Simulation summary

When the (130) face of Ca$_{4}$GeSi (Cmmm) is calculated with r²SCAN (remark: perhaps lowered by a distortion), the surface energy is 0.59 J/m2.
When the (120) face of AlInSi$_{4}$Y$_{4}$ (P4/m) is calculated with r²SCAN, the surface energy is 1.11 J/m2.
When the (0001) face of CuIr$_{3}$NaSb$_{2}$Sn$_{2}$Ta$_{3}$ (R3m) is calculated with r²SCAN (remark: may be polar), the surface energy is 0.65 J/m2.
We ran r2SCAN+rVV10 on the (001) surface of InSbS3 (Pnma) and found that its surface energy is 0.21 J/m2.
When the (010) face of Nb$_{2}$Ti (Fmmm) is calculated with r2SCAN+rVV10, the surface energy is 2.37 J/m2.
We ran r²SCAN on the (100) face of Ca$_{2}$SbSe$_{7}$Y$_{6}$ (Fm-3m) and found that its surface energy is 0.55 J/m2.
We ran r2SCAN+rVV10 on the (11-22) surface of Li2Te (P63/mmc) and found that its surface energy is 0.26 J/m2.
When the (01-11) face of Co$_{3}$Fe$_{8}$Ni (P-3m1) is calculated with r²SCAN, the surface energy is 2.61 J/m2.
We ran r²SCAN on the (310) face of AsCd$_{2}$InS$_{2}$ (Cmc2$_{1}$) and found that its surface energy is 0.42 J/m2.
We ran r²SCAN on the (001) surface of ScCuSi2As4 (I-4) (remark: may be polar) and found that its surface energy is 0.81 J/m2.
When the (101) face of BW$_{2}$ (I4/mcm) is calculated with r²SCAN, the surface energy is 3.50 J/m2.
We ran r²SCAN on the (001) surface of CaMg4HgSi (P4/mmm) and found that its surface energy is 0.53 J/m2.